Computed values

Task: estimate the r²SCAN+rVV10 result for Nd(HSeO3)(SeO3)·2H2O [P212121].
Answer: nearest neighbours (H–O) 0.97 Å, nearest neighbours (Se–O) 1.68 Å and nearest neighbours (Nd–O) 2.38 Å

Q: What does r2SCAN give for Zn2FeHf6 [No. 189]?
A: The log moment slope with log volume is 5.15 and the hydrostatic bulk modulus is 110 GPa.

Q: What does r2SCAN give for K2HBO2 [No. 36]?
A: The formation energy is -1.70 eV per atom.

Task: estimate the r²SCAN with spin–orbit coupling result for Sc2Te5O13 [No. 2].
Answer: valence spin splitting 0.00 meV, valence spin splitting coefficient α 0.00 eV Å, conduction spin splitting 0.00 meV and conduction spin splitting coefficient α 0.00 eV Å